DFT results

| Formula | Space group | Case | Functional | Remark | Result |
|---|---|---|---|---|---|
| ordered Sn0.25Ge0.75 | P3m1 | (11-20) surface plane, hydrogen-terminated film, 4.2 Å thick | DFT-PBEsol | - | valence band maximum below the vacuum level 5.36 eV |
| 2H-WSSe | - | freestanding sheet, 2 ML | DFT-HSE06 | doubtful | electron affinity χ 3.16 eV |